CoCN2 (space group R-3m)
functional: PBEsol
enthalpy of formation: 0.25 eV/atom